- the gas-phase reaction WO2(OMe)2 → WO2(OMe) + OMe: CCSD(T)//PBE0-D3(BJ) (remark: not checked against measurements) DH_298 (bond dissociation enthalpy) 446.2 kJ/mol
- amorphous SiO2 with 4.1 OH per nm², F atom (bonded to Ta; F-Ta 1.87 Å; one of 4 alike) of intact adsorbed TaF5, coverage 0.69 per nm²: r2SCAN ΔSCF on r2SCAN+rVV10 geometries (remark: not checked against measurements; one small patch, and a learned potential made the glass; the surface is metastable, as it has a lower form) F 1s XPS chemical shift with respect to the F atom of gas-phase TaF$_{5}$ that is bound to Ta and lies 1.84 Å from its non-hydrogen neighbour -1.97 eV, initial-state part of the F 1s shift (relative to F bonded to Ta in gaseous TaF5, 1.84 Å from its heavy neighbour) -1.23 eV, final-state (screening) part of the F 1s shift (relative to F bonded to Ta in gaseous TaF5, 1.84 Å from its heavy neighbour) -0.74 eV
- NiSi (nickel monosilicide) in Pnma, Zn$_{Si}$: PBEsol + defect scattering theory (remark: not checked against measurements) isotropic average of the dilute-limit defect resistivity per at.% 3.33 μΩ cm per at.%
- OH-terminated m-HfO$_{2}$($\bar{1}$11) (terminal OH: 2.3 nm⁻², bridging OH: 2.3 nm⁻²), surface O atom (bonded to 2 H and Hf; 0.2 Å above the adsorbate-free surface's top heavy atom) beside intact adsorbed MoOCl4, surface coverage 0.76 nm⁻²: r2SCAN ΔSCF on r2SCAN+rVV10 geometries (remark: its lab check passed, but had no case like this; partly dissociated, with a bond stretched by over 18%; a bond of the surface opens) O 1s XPS binding energy referred to the vacuum level of the surface before adsorption and calibrated to a single measured peak 539.35 eV, O 1s BE shift from the substrate signal 4.14 eV, initial-state component of the O 1s binding energy shift with respect to the substrate line 2.21 eV, final-state contribution to the O 1s core-level shift relative to the substrate peak 1.93 eV
- amorphous Si$_{3}$N$_{4}$ surface with 4.3 NH$_{2}$ nm⁻² and 4.3 NH nm⁻², (cyclopentadienyl)tris(dimethylamido)hafnium adsorbed on a full inhibitor layer of methanesulfonic acid (bound by MeSO3H + NH2* → CH3SO3* + NH3; 3.4 per nm²), less one molecule per cell,, cell footprint 1.16 nm²: optB88-vdW//r2SCAN+rVV10 (remark: not checked against measurements; one patch of a glass that a learned potential made; the slab has a lower form) adsorption energy for molecular (undissociated) adsorption, negative if favorable -1.24 eV
- amorphous InGaZnO4 of low density (5.24 g/cm³), O atom (bonded to 2 In and 1 Ga at 1.83 to 2.18 Å), defect-free, quenched sample 4: r2SCAN with semicore states (remark: such values missed their lab check; a learned potential made the glass) ¹⁷O QCC (C_Q) 5.24 MHz
- free-standing (100)-oriented anatase TiO$_{2}$ film (I41/amd, 8 cation layers thick), 2×1 cell, with 4 × (O replaced by 2 F) on each face per 72 Å² cell: one-shot HSE06 on r2SCAN+rVV10 orbitals and geometries (remark: not checked against measurements; the k-mesh can miss a band edge) average ionization potential of the two surfaces 10.40 eV
- atomic oxygen adsorbed on iridium (211) with oxygen preadsorbed at 3.7 atoms/nm², 1.09 nm² of surface per periodic cell: RPBE//rev-vdW-DF2 (remark: the same calculation in rev-vdW-DF2 missed its lab check on clean surfaces) ΔE$_{form}$ (ref. H$_{2}$O(g) and H$_{2}$(g)) 1.23 eV, change in adsorption energy relative to the clean surface (positive = weaker binding) 1.16 eV